Simulation summary

LDA gives Bi2RuAlO6 (space group C2/m) a total magnetic moment per atom of 0.00 μ_B/atom.
MACE-MPA-0 (machine-learned potential) gives Ru2CoCu (space group No. 47) (biaxially strained by +1.5% in the (001) plane) a strain energy per atom of 5.986 meV atom⁻¹ and an average in-plane normal stress (+ tensile, − compressive) of 4.940 GPa.
GLLB-SC gives BaSrHf2O6 (space group P4/mmm) an effective mass of electrons of 0.56 mₑ.
Tersoff (force field) predicts that SiGe (space group No. 51) (biaxially strained by -0.5% in the (001) plane) has a strain energy per atom of 0.505 meV atom⁻¹ and an average in-plane normal stress (+ tensile, − compressive) of -0.764 GPa.
PBEsol gives Ba2TiSnO6 (space group No. 25) (biaxially strained by +0.5% in the (010) plane) (remark: doubtful) a direction-averaged hole mass m_h (harmonic mean) of 1.076 mₑ.
PBEsol predicts that a sheet of Ge5SiP6 (+4.8% biaxial strain in its plane) has a calculated direct gap E_g,dir of 1.226 eV.
Stillinger-Weber (force field) gives ZnS (space group No. 186) (under biaxial strain of +3% in the (0001) plane, other dimensions fixed) a strain energy per atom of 16.73 meV atom⁻¹ and an average in-plane normal stress (+ tensile, − compressive) of 4.517 GPa.
GFN1-xTB (tight binding) predicts that ZrTi3O8 (space group C222) (-1.5% biaxial strain in the (010) plane) has a strain energy per atom of 3.074 meV atom⁻¹ and an average in-plane normal stress (+ tensile, − compressive) of -2.999 GPa.
LDA predicts that Al3Ga3WO12 (space group No. 146) (pressurized to 6 GPa) has a volume per atom of 9.1 Å³ per atom.
PET-MAD-S 1.6 (machine-learned potential) gives LiBaGaF6 (space group No. 149) (remark: without LO-TO splitting) a highest optical phonon frequency at Γ of 543 1/cm.
LAK predicts that PbBi (space group Pm-3m) (remark: doubtful) has an energy relative to the P4/mmm phase of 19.92 meV atom⁻¹.
SevenNet-l3i5 (machine-learned potential) gives YInN2 (space group I41/amd) a lowest q = 0 optical phonon frequency ν_opt (minus sign if imaginary) of 122.1 1/cm.
PBEsol gives AuNiSe2 (space group No. 38) (pressurized to 3 GPa) a distance from Se to its farthest first-shell neighbor of 2.522 Å and a volume change of -4.066 %.
PBE0@PBE predicts that wurtzite MgTe has a calculated direct gap E_g,dir of 3.820 eV. Measurements on it find a band gap of 3.49 eV (β, wurtzite, direct).
PBEsol predicts that HgZn2S3 (space group No. 156) (biaxially strained by -1% in the (0001) plane) has a direction-averaged hole mass m_h (harmonic mean) of 0.284 mₑ, a strain energy per atom of 1.746 meV atom⁻¹ and an average in-plane normal stress (+ tensile, − compressive) of -1.202 GPa.
PBEsol gives PbSiGe2 (space group P-4m2) a density of states within about 0.4 eV of the Fermi energy of 0.147 states/eV per atom.
PBEsol predicts that LaLuO3 (space group P3m1) has a lowest q = 0 optical phonon frequency ν_opt (minus sign if imaginary) of 99.61 1/cm, an average high-frequency dielectric constant of 4.779, a directionally averaged long-wavelength refractive index of 2.186 and an optical birefringence (extraordinary minus ordinary) of -0.034.
r²SCAN gives YInTaNbO8 (space group No. 3) an effective mass of electrons of 1.81 mₑ.
PET-OMat-S (machine-learned potential) predicts that Nb2TiVO8 (space group No. 35) has a lowest q = 0 optical phonon frequency ν_opt (minus sign if imaginary) of -35.93 1/cm.
SevenNet-0+D3(BJ) (machine-learned potential) gives HfZrGe2O8 (space group No. 21) a Hill-averaged shear modulus G_H of 50.20 GPa, an E_Hill of 137.2 GPa, a ν_H of 0.367, a longitudinal acoustic velocity (polycrystalline average) of 6.343 km/s, a polycrystalline shear wave velocity of 2.907 km/s and a Debye temperature derived from elastic moduli of 418.6 K.
PBEsol gives GaAlN2 (space group No. 156) (biaxially strained by +2% in the (0001) plane) a calculated band gap E_g of 2.56 eV.
PBE gives MnFeCoPt (space group No. 38) a D_calc of 11.31 g/cm3, a mean nearest-neighbour distance of 2.532 Å, a unit cell dimension a of 4.215 Å, a lattice parameter b of 5.959 Å, a c lattice constant of 8.525 Å and an average Pt-site bond length (14 nearest neighbors) of 2.776 Å.
WC predicts that a sheet of VS2 (remark: doubtful) has a density of states within about 0.2 eV of the Fermi energy of 0.773 states/eV per atom and a largest local magnetic moment (spin contribution) of 0.000 μ_B.
LDA predicts that Nb2WMo3 (space group No. 35) (biaxially strained by -3% in the (001) plane) has a density of states within about 0.2 eV of the Fermi energy of 0.535 states/eV per atom.